First-principles data

| formula | space group | case | method | computed Eg [eV] |
|---|---|---|---|---|
| AsAuS | #29 | +1.5% biaxial strain in the (001) plane | HSE06+D3 | 1.01 |
| AsIn4PSb2 | #39 | at 1 GPa | HSE06 | 0.44 |
| As2BIn3Sb2 | #25 | - | PBEsol | 0.00 |
| HfSe3Sr | #38 | - | r2SCAN | 0.66 |
| Al3As4In3P2 | #8 | - | GW (G₀W₀@r2SCAN) | 1.76 |
| NiZn3 | #139 | - | rMS-RPBEl | 0.00 |
| CuPbS3 | #11 | - | MS0 | 0.00 |
| CBrN | R3m | - | r2SCAN+D4 | 5.65 |
| CdOZr3 | #63 | - | r2SCAN | 0.00 |
| LiY2RuO6 | C2/m | at 10 GPa | HSE06 | 2.09 |
| AsPPb2Rb2 | #160 | on the lattice of Cs2Pb2AsP | HSE06 | 0.64 |
| CoMoSi | #216 | - | revTPSS | 0.00 |